{"compound": "In2Se3", "space_group": "I41/amd", "expt.": "In2Se3 (phase not stated): electron mass 0.24 m_e", "method": "r²SCAN+rVV10", "conduction-band effective mass [m_0]": 0.12}
{"compound": "CaPb(CO3)2", "space_group": "R-3", "method": "r2SCAN", "conduction-band effective mass [m_0]": 1.50}
{"compound": "Al2TeO6", "space_group": "Pnnm", "method": "r2SCAN", "conduction-band effective mass [m_0]": 0.53}
{"compound": "Cs2TlIn3F12", "space_group": "R-3m", "method": "r2SCAN", "conduction-band effective mass [m_0]": 1.50}
{"compound": "Rb2K2V2O7", "space_group": "C2/m", "method": "r2SCAN", "conduction-band effective mass [m_0]": 5.10}
{"compound": "(NH3OH)2SiF6·2H2O", "space_group": "C2/c", "method": "r²SCAN+rVV10", "conduction-band effective mass [m_0]": 1.10}
{"compound": "LaYZr2O7", "space_group": "Imma", "method": "r2SCAN", "conduction-band effective mass [m_0]": 0.91}
{"compound": "C8HCsN4O2", "space_group": "P-1", "method": "r²SCAN+rVV10", "conduction-band effective mass [m_0]": 17.00}
{"compound": "Na2Ta2SeS3", "space_group": "P3m1", "method": "r2SCAN", "conduction-band effective mass [m_0]": 0.55}
{"compound": "Sr3MgIrO6", "space_group": "R-3c", "method": "HSE06", "conduction-band effective mass [m_0]": 8.20}
{"compound": "K2AgAsCl6", "space_group": "R-3", "method": "r²SCAN+rVV10", "conduction-band effective mass [m_0]": 0.49}
{"compound": "Na3RuCl7", "space_group": "Cm", "method": "r²SCAN+rVV10", "conduction-band effective mass [m_0]": 6.00}
{"compound": "Cs2CuMnCl6", "space_group": "P4/nmm", "method": "r²SCAN+U+rVV10", "conduction-band effective mass [m_0]": 0.91}
{"compound": "ZnMn(CO3)2", "space_group": "R-3", "method": "r²SCAN+U", "conduction-band effective mass [m_0]": 1.10}
{"compound": "Sr3Sn2S7", "space_group": "Pbam", "method": "r2SCAN", "conduction-band effective mass [m_0]": 0.22}
{"compound": "Cu2Mn2O7", "space_group": "Fdd2", "method": "r²SCAN+U", "conduction-band effective mass [m_0]": 2.10}
{"compound": "SrLaAgTe3", "space_group": "Pnma", "method": "r²SCAN+rVV10", "conduction-band effective mass [m_0]": 0.74}
{"compound": "Tl2ZnFeF6", "space_group": "Immm", "method": "r²SCAN+U", "conduction-band effective mass [m_0]": 0.53}
{"compound": "Rb4Sb2S5", "space_group": "Cm", "method": "r²SCAN+rVV10", "conduction-band effective mass [m_0]": 1.40}
{"compound": "V2O3(OH)3", "space_group": "P-1", "method": "r²SCAN+U", "conduction-band effective mass [m_0]": 48.00}
{"compound": "CePuCl6", "space_group": "P-6", "method": "r²SCAN+U", "conduction-band effective mass [m_0]": 15.00}
{"compound": "Cu2Mn3V(PO4)6", "space_group": "P1", "method": "r²SCAN+U", "conduction-band effective mass [m_0]": 11.00}
{"compound": "PbMg(CO3)2", "space_group": "R-3", "method": "r2SCAN", "conduction-band effective mass [m_0]": 1.50}
{"compound": "HoAsO4", "space_group": "I41/amd", "method": "r2SCAN", "conduction-band effective mass [m_0]": 0.47}